W (tungsten) in Im-3m, Mo_W at a ⟨100⟩-type edge dislocation, Burgers vector b = ⟨100⟩, ξ = ⟨011⟩, glide on (011), linear defect density of 1 per 8.9 Å by r2SCAN on PBEsol geometries (remark: this method missed its lab check) → binding energy to the dislocation (positive if they attract) 0.24 eV
Y-doped wurtzite AlN with Y on 8.33% of cation sites, confined to alternate (0001) planes, no applied stress or strain, modeled with an Al44Y4N48 cell by DFT (LDA) (remark: not checked against measurements) → lattice constant a 3.147 Å, lattice constant c 4.992 Å